Calculated properties

MgPb2S3 in Immm, no. 71 by HSE → calculated band gap 1.16 eV
SO2 in P2_12_12_1, no. 19, under +1.5% shear between [001] and [010] by HSE06+D3 → calculated band gap 4.49 eV
CdPbPAs in I2_12_12_1, no. 24, same cell size and shape as CdSnPAs by LAK → calculated band gap 0.00 eV
Al4AsS3 in I4/mmm, no. 139 by rVV10 → calculated band gap 0.00 eV
GaAlN2 in P3m1, no. 156 by DFT-LDA → calculated band gap 3.01 eV
CsK2BiF6 in R3, no. 146, at 6 GPa by HSE → calculated band gap 6.29 eV
Cu2HgBr2I2 in P1, no. 1 by evGW@r2SCAN → calculated band gap 1.76 eV
Ta3Si4 in I4/mmm by HSE → calculated band gap 0.00 eV